Relaxed structures from a DFT study of Ge on In's site at the In core of the 90° Shockley partial in InP (F-43m)

They can include metastable forms and reference structures, such as a clean host or a free molecule. Learned potentials proposed many of the starting structures, and made any amorphous part.

The defect in the dipole's cell (GeIn287P288, charge +2, net moment 1 μB), relaxed in r2SCAN:
576
Lattice="20.4103 -20.5032 0.021 22.9027 20.5032 -0.0398 0 0 16.707" pbc="T T T"
In 23.601 -16.645 0.016
In 18.696 -13.236 0.01
P 11.417 -10.672 0.024
In 21.087 -9.82 0.004
P 21.138 -7.262 0.003
P 28.305 -7.267 0
In 8.945 -6.371 0.009
In 23.548 -6.401 0.001
In 30.704 -6.43 0.022
P 30.784 -3.865 0.008
P 37.697 -3.93 -0.002
P 23.695 -3.841 -0.004
In 3.966 -2.985 0.004
In 18.93 -2.987 -0.001
P 3.577 -0.437 0.027
P 19.327 -0.449 0
P 36.877 2.935 -0.007
P 22.06 2.986 -0.01
In 17.371 3.902 -0.011
In 24.48 3.863 -0.013
P 17.434 6.442 0.001
P 24.593 6.419 -0.007
P 31.88 6.359 0.038
In 34.304 7.246 -0.006
In 19.83 7.282 -0.007
In 27.015 7.263 -0.001
P 12.649 9.796 -0.017
P 19.84 9.832 0.001
P 27.051 9.827 -0.007
In 15.045 10.631 0.03
In 22.236 10.693 -0.011
In 29.47 10.679 0.005
P 29.44 13.247 -0.016
P 22.186 13.252 -0.017
In 17.395 14.026 -0.005
In 24.589 14.103 -0.023
In 19.642 17.492 -0.032
In 31.863 3.778 0.112
P 15.008 13.177 0.087
In 14.556 0.588 0.186
In 33.188 -3.087 0.289
P 33.937 -0.615 0.903
In 12.031 0.63 1.371
P 36.011 -0.63 1.742
P 12.737 -3.706 1.931
In 12.667 -6.297 2.031
P 30.048 -0.498 2.005
In 25.378 0.445 1.99
In 40.865 0.448 2.035
P 11.424 3.053 1.987
In 6.745 3.898 2.042
In 13.789 3.961 2.034
In 9.065 7.292 2.029
In 23.232 17.51 2.048
P 22.872 20.06 2.038
P 17.627 -17.509 2.088
In 20.033 -16.647 2.095
P 19.914 -14.094 2.092
P 27.088 -14.066 2.076
In 15.027 -13.268 2.099
In 22.315 -13.234 2.093
P 15.035 -10.687 2.094
P 22.287 -10.681 2.088
P 29.451 -10.676 2.076
In 31.862 -9.893 2.086
In 10.211 -9.768 2.113
In 17.463 -9.827 2.096
In 24.688 -9.827 2.085
P 31.847 -7.359 2.092
P 17.518 -7.259 2.099
P 24.724 -7.273 2.084
P 10.227 -7.174 2.096
In 19.946 -6.406 2.093
In 27.122 -6.421 2.083
P 27.228 -3.864 2.074
P 5.218 -3.827 2.103
P 20.098 -3.846 2.096
In 36.518 -3.143 2.102
In 7.639 -2.952 2.133
In 22.525 -2.972 2.081
In 29.624 -3.039 2.092
In 15.274 -2.942 2.058
P 15.849 -0.444 2.138
P 22.933 -0.43 2.057
In 4.762 0.439 2.119
In 18.241 0.428 2.119
P 4.389 2.98 2.076
P 18.488 2.981 2.081
P 25.701 2.991 2.062
In 35.542 3.718 2.08
In 28.158 3.823 2.072
In 20.889 3.852 2.082
P 35.506 6.317 2.07
P 20.996 6.408 2.084
P 28.238 6.391 2.081
P 13.841 6.486 2.077
In 30.672 7.235 2.131
In 16.25 7.271 2.091
In 23.399 7.277 2.083
P 16.247 9.813 2.114
P 23.432 9.837 2.081
P 30.703 9.82 2.094
In 18.639 10.665 2.092
In 25.843 10.691 2.08
P 18.59 13.217 2.093
P 25.808 13.255 2.07
In 20.975 14.087 2.075
In 28.222 14.111 2.076
P 20.846 16.644 2.057
In 34.228 -6.537 2.222
P 7.228 -0.401 2.193
P 33.031 2.884 2.25
P 34.169 -4 2.411
In 32.351 0.415 2.649
P 12.159 -0.391 3.821
In 28.825 0.427 4.037
In 37.095 0.427 3.991
P 13.858 -7.182 4.147
In 11.602 -2.898 4.087
P 26.437 -0.44 4.129
P 39.584 -0.435 4.055
P 14.9 2.983 4.114
P 36.852 2.97 4.148
In 39.29 3.838 4.13
In 10.3 3.961 4.087
P 10.262 6.49 4.118
P 24.444 16.647 4.142
In 19.646 17.527 4.134
P 21.231 -17.519 4.182
In 23.619 -16.648 4.185
P 16.277 -14.105 4.179
P 23.506 -14.1 4.181
In 18.696 -13.247 4.179
In 25.897 -13.244 4.177
P 11.416 -10.677 4.195
P 18.679 -10.688 4.177
P 25.857 -10.698 4.176
In 28.252 -9.864 4.168
In 13.83 -9.771 4.17
In 21.091 -9.83 4.177
P 21.142 -7.273 4.175
P 28.25 -7.327 4.174
In 30.663 -6.59 4.186
In 16.312 -6.372 4.181
In 23.55 -6.411 4.173
In 9.022 -6.268 4.193
P 30.642 -4.068 4.165
P 23.688 -3.854 4.166
P 37.711 -3.901 4.203
P 16.428 -3.807 4.186
P 9.047 -3.654 4.195
In 3.943 -3.003 4.185
In 18.899 -2.97 4.177
In 26.092 -2.988 4.161
P 3.563 -0.453 4.176
P 19.341 -0.436 4.232
In 1.147 0.436 4.154
In 14.623 0.425 4.186
In 21.779 0.435 4.174
P 29.351 2.947 4.183
P 22.076 2.985 4.163
P 7.91 3.115 4.156
In 17.305 3.835 4.162
In 24.496 3.855 4.153
P 17.401 6.391 4.179
P 24.609 6.417 4.164
P 31.875 6.351 4.243
In 19.801 7.25 4.172
In 34.305 7.235 4.163
In 12.662 7.303 4.166
In 27.029 7.275 4.166
P 12.644 9.836 4.173
P 19.827 9.805 4.176
P 27.074 9.846 4.164
In 15.056 10.621 4.21
In 22.223 10.676 4.17
In 29.496 10.72 4.175
P 22.176 13.234 4.163
P 29.502 13.305 4.158
In 17.399 14.046 4.188
In 24.577 14.089 4.157
In 8.252 0.606 4.332
In 31.846 3.771 4.332
P 15.031 13.158 4.264
In 32.928 -3.123 4.489
P 32.251 -0.635 5.128
In 10.96 0.625 5.795
P 30.171 -0.632 5.948
P 36.126 -0.502 6.133
In 40.833 0.435 6.149
In 29.584 -3.127 6.239
In 25.348 0.459 6.245
P 11.423 3.084 6.186
In 20.884 3.841 6.247
In 13.844 3.88 6.229
In 28.122 3.853 6.244
P 13.833 6.426 6.24
In 9.069 7.292 6.217
P 25.806 13.244 6.244
In 20.977 14.095 6.249
In 28.219 14.098 6.242
P 20.843 16.655 6.226
In 23.231 17.522 6.228
P 22.875 20.074 6.199
P 17.604 -17.518 6.262
In 20.018 -16.659 6.267
P 19.904 -14.103 6.271
P 27.091 -14.066 6.276
In 15.069 -13.223 6.266
In 22.308 -13.245 6.271
P 15.051 -10.656 6.254
P 22.279 -10.691 6.27
P 29.453 -10.673 6.258
In 31.857 -9.868 6.287
In 10.213 -9.773 6.284
In 17.478 -9.816 6.262
In 24.68 -9.838 6.268
P 17.53 -7.256 6.254
P 24.711 -7.285 6.267
P 31.847 -7.332 6.298
P 10.226 -7.179 6.285
In 19.955 -6.405 6.26
In 27.11 -6.45 6.266
In 12.668 -6.31 6.258
P 27.191 -3.897 6.261
P 5.213 -3.843 6.266
P 20.105 -3.849 6.253
P 12.735 -3.716 6.253
In 7.63 -2.961 6.274
In 22.53 -2.98 6.255
In 36.511 -3.049 6.275
In 15.247 -2.919 6.293
P 22.937 -0.439 6.261
In 4.669 0.443 6.275
In 18.093 0.435 6.296
P 4.392 2.989 6.253
P 18.471 2.977 6.252
P 25.681 3.003 6.253
In 35.636 3.843 6.277
In 6.755 3.898 6.275
P 20.995 6.4 6.258
P 28.227 6.414 6.262
P 35.555 6.404 6.252
In 16.235 7.255 6.271
In 23.4 7.267 6.251
In 30.659 7.262 6.308
P 16.243 9.8 6.297
P 23.433 9.828 6.256
P 30.698 9.838 6.272
In 18.638 10.651 6.265
In 25.844 10.68 6.252
P 18.598 13.202 6.266
In 34.24 -6.526 6.367
P 7.073 -0.439 6.362
P 15.613 -0.374 6.388
P 33.217 2.94 6.43
P 34.194 -3.983 6.485
In 33.845 0.464 6.82
P 10.54 -0.478 8.067
In 29.123 0.435 8.191
In 37.363 0.404 8.166
In 13.842 -9.805 8.35
In 28.277 -9.818 8.346
P 13.894 -7.231 8.323
In 16.336 -6.4 8.346
P 16.484 -3.843 8.336
P 23.694 -3.84 8.348
In 11.288 -2.957 8.264
In 18.932 -2.986 8.346
In 26.101 -2.96 8.342
P 39.751 -0.455 8.275
P 19.329 -0.447 8.34
P 26.634 -0.432 8.259
In 21.745 0.44 8.327
P 36.878 2.935 8.345
P 7.94 3 8.344
P 22.061 2.987 8.341
P 29.386 2.976 8.31
P 15.003 3.108 8.338
In 10.29 3.939 8.296
In 17.383 3.908 8.349
In 24.481 3.864 8.339
In 39.289 3.854 8.322
P 24.594 6.42 8.347
P 10.256 6.469 8.303
In 34.304 7.246 8.346
In 12.663 7.268 8.329
In 19.835 7.286 8.349
P 12.651 9.802 8.339
P 27.052 9.828 8.348
In 22.24 10.697 8.344
P 29.441 13.249 8.341
P 22.191 13.256 8.339
In 17.396 14.027 8.349
In 24.594 14.108 8.333
P 24.472 16.669 8.317
In 19.643 17.492 8.321
P 21.225 -17.522 8.356
In 23.61 -16.649 8.357
P 16.278 -14.091 8.359
P 23.513 -14.097 8.359
In 18.696 -13.236 8.359
In 25.902 -13.223 8.364
P 11.416 -10.671 8.375
P 18.674 -10.676 8.356
P 25.88 -10.673 8.358
In 21.087 -9.82 8.355
P 21.137 -7.261 8.354
P 28.304 -7.267 8.355
In 8.949 -6.375 8.381
In 23.548 -6.401 8.353
In 30.704 -6.431 8.377
P 30.784 -3.865 8.362
P 37.698 -3.929 8.352
P 8.855 -3.806 8.395
In 3.978 -2.978 8.363
P 3.611 -0.428 8.418
In 1.15 0.431 8.352
P 17.44 6.448 8.358
P 31.88 6.359 8.392
In 27.015 7.264 8.353
P 19.844 9.836 8.357
In 15.047 10.634 8.385
In 29.47 10.68 8.363
P 15.009 13.18 8.441
In 8.204 0.454 8.48
In 14.561 0.597 8.54
In 31.863 3.778 8.465
In 33.187 -3.087 8.642
P 33.936 -0.615 9.255
In 12.065 0.613 9.78
P 36.01 -0.63 10.093
P 12.767 -3.732 10.283
In 25.378 0.446 10.342
P 17.625 -17.507 10.439
In 20.03 -16.643 10.443
P 19.91 -14.092 10.444
P 27.093 -14.097 10.447
In 15.027 -13.268 10.45
In 22.31 -13.232 10.441
P 15.035 -10.688 10.445
P 22.284 -10.679 10.44
P 29.447 -10.678 10.433
In 31.859 -9.897 10.443
In 17.462 -9.826 10.447
In 24.685 -9.823 10.441
P 31.845 -7.362 10.447
P 17.518 -7.258 10.449
P 24.722 -7.27 10.439
In 19.945 -6.404 10.444
In 27.12 -6.42 10.437
In 12.68 -6.317 10.385
P 27.226 -3.863 10.428
P 20.097 -3.844 10.446
In 22.524 -2.97 10.432
In 29.623 -3.039 10.446
In 15.295 -2.941 10.408
P 30.047 -0.498 10.359
P 22.932 -0.428 10.407
In 40.855 0.449 10.382
P 4.375 2.987 10.434
P 11.427 3.04 10.357
P 18.499 2.982 10.437
P 25.701 2.992 10.415
In 35.542 3.718 10.432
In 28.158 3.823 10.425
In 6.741 3.861 10.412
In 20.896 3.855 10.436
In 13.791 3.956 10.397
P 35.506 6.316 10.421
P 21.002 6.412 10.439
P 28.239 6.392 10.435
P 13.839 6.482 10.434
In 9.059 7.292 10.385
In 16.249 7.27 10.447
In 23.405 7.284 10.437
P 23.44 9.845 10.435
In 18.638 10.665 10.447
In 25.851 10.705 10.434
P 18.589 13.216 10.447
P 25.825 13.272 10.426
In 20.975 14.086 10.429
In 28.24 14.14 10.431
P 20.845 16.643 10.41
In 23.23 17.511 10.402
P 22.858 20.059 10.381
In 10.215 -9.776 10.469
P 10.237 -7.185 10.457
P 5.251 -3.787 10.465
In 36.516 -3.143 10.455
In 7.678 -2.903 10.543
P 15.875 -0.444 10.48
In 18.259 0.427 10.466
In 4.787 0.457 10.527
In 30.673 7.235 10.485
P 16.246 9.812 10.469
P 30.704 9.82 10.45
In 34.226 -6.539 10.576
P 33.031 2.883 10.603
P 34.167 -4.001 10.764
P 7.299 -0.313 10.768
In 32.351 0.414 11.003
P 12.25 -0.424 12.169
In 37.089 0.426 12.342
In 11.654 -2.91 12.436
P 39.575 -0.437 12.404
In 28.823 0.427 12.391
In 10.254 3.923 12.442
P 21.217 -17.514 12.534
In 23.601 -16.635 12.538
P 16.274 -14.104 12.533
P 23.497 -14.091 12.533
In 18.693 -13.245 12.532
In 25.891 -13.246 12.529
P 11.421 -10.684 12.549
P 18.676 -10.686 12.53
P 25.855 -10.701 12.529
In 28.248 -9.864 12.523
In 13.834 -9.778 12.526
In 21.088 -9.828 12.53
P 21.139 -7.271 12.528
P 28.249 -7.327 12.528
P 13.866 -7.191 12.506
In 30.662 -6.59 12.54
In 16.317 -6.373 12.535
In 23.546 -6.406 12.526
P 30.642 -4.069 12.519
P 16.436 -3.808 12.541
P 23.685 -3.849 12.52
In 3.939 -2.994 12.538
In 18.905 -2.97 12.531
In 26.09 -2.986 12.515
P 3.517 -0.454 12.521
P 26.435 -0.439 12.483
In 1.114 0.441 12.499
In 14.669 0.409 12.545
In 21.784 0.437 12.529
P 29.351 2.946 12.536
P 7.875 2.965 12.53
P 14.911 2.971 12.467
P 22.081 2.987 12.518
P 36.85 2.969 12.501
In 17.31 3.833 12.516
In 39.287 3.839 12.482
In 24.5 3.858 12.507
P 17.403 6.389 12.533
P 24.612 6.421 12.518
P 10.237 6.456 12.47
In 34.307 7.23 12.517
In 12.642 7.276 12.522
In 19.802 7.25 12.526
In 27.031 7.28 12.519
P 12.634 9.814 12.528
P 19.828 9.805 12.53
P 27.078 9.852 12.518
In 22.224 10.677 12.524
In 29.499 10.728 12.529
P 22.178 13.235 12.517
P 29.51 13.316 12.513
In 17.394 14.041 12.541
In 24.579 14.091 12.51
P 24.443 16.648 12.495
In 19.64 17.525 12.485
In 9.034 -6.272 12.551
P 37.706 -3.906 12.557
P 9.094 -3.656 12.56
P 19.349 -0.436 12.587
P 31.876 6.349 12.597
In 15.045 10.61 12.564
P 15.025 13.148 12.618
In 31.846 3.769 12.686
In 32.927 -3.124 12.843
Ge 8.335 0.635 12.76
P 32.251 -0.635 13.481
In 10.858 0.596 13.986
P 30.171 -0.632 14.302
P 36.128 -0.502 14.489
P 7.044 -0.344 14.506
In 40.817 0.434 14.501
P 11.394 3.034 14.519
P 22.852 20.071 14.545
P 17.598 -17.518 14.616
In 20.01 -16.656 14.623
P 19.898 -14.101 14.625
P 27.088 -14.088 14.615
In 15.069 -13.224 14.623
In 22.301 -13.241 14.626
P 15.052 -10.656 14.612
P 22.275 -10.687 14.622
P 29.449 -10.679 14.61
In 31.854 -9.874 14.64
In 10.217 -9.78 14.637
In 17.479 -9.816 14.618
In 24.676 -9.833 14.617
P 17.53 -7.256 14.611
P 24.708 -7.28 14.618
P 10.236 -7.189 14.637
In 19.955 -6.404 14.616
In 27.109 -6.448 14.619
In 12.675 -6.315 14.615
P 27.19 -3.896 14.615
P 5.228 -3.813 14.615
P 20.104 -3.849 14.611
P 12.75 -3.724 14.615
In 29.584 -3.126 14.592
In 36.509 -3.05 14.628
In 22.53 -2.978 14.611
In 7.64 -2.9 14.579
P 22.936 -0.438 14.62
In 4.622 0.461 14.601
In 25.347 0.459 14.601
P 4.362 3.003 14.608
P 18.476 2.976 14.607
P 25.682 3.003 14.607
In 13.813 3.848 14.566
In 20.887 3.842 14.602
In 35.637 3.842 14.632
In 6.736 3.872 14.628
In 28.123 3.853 14.598
P 13.821 6.4 14.592
P 20.998 6.402 14.611
P 28.228 6.414 14.615
P 35.555 6.402 14.608
In 16.222 7.241 14.621
In 9.062 7.285 14.57
In 23.403 7.27 14.604
P 16.236 9.789 14.649
P 23.438 9.832 14.609
P 30.699 9.838 14.623
In 18.632 10.644 14.617
In 25.849 10.689 14.606
P 18.593 13.196 14.618
P 25.816 13.256 14.596
In 20.972 14.091 14.6
In 28.23 14.12 14.596
P 20.837 16.651 14.577
In 23.222 17.52 14.578
P 31.845 -7.337 14.651
In 34.238 -6.529 14.72
In 15.257 -2.923 14.651
In 18.108 0.433 14.655
In 30.66 7.261 14.66
P 34.193 -3.986 14.839
P 15.635 -0.382 14.754
P 33.217 2.938 14.784
In 33.846 0.463 15.174
P 10.526 -0.457 16.316
In 29.123 0.435 16.544
In 37.364 0.403 16.523
In 11.272 -2.932 16.595
P 39.753 -0.455 16.635
P 26.635 -0.432 16.613
In 10.277 3.926 16.623
P 10.253 6.459 16.65
P 21.218 -17.523 16.71
P 16.278 -14.092 16.716
P 23.51 -14.093 16.712
In 25.898 -13.218 16.699
P 18.674 -10.676 16.712
P 25.879 -10.669 16.701
In 13.841 -9.802 16.708
In 28.277 -9.819 16.698
P 13.892 -7.227 16.686
In 16.336 -6.401 16.705
P 8.845 -3.801 16.703
P 16.482 -3.844 16.701
In 26.101 -2.96 16.696
In 1.129 0.429 16.693
In 8.171 0.439 16.69
In 21.744 0.439 16.687
P 7.927 2.994 16.688
P 29.387 2.976 16.664
P 14.989 3.1 16.681
In 39.289 3.853 16.679
In 12.659 7.261 16.677
P 24.461 16.663 16.665
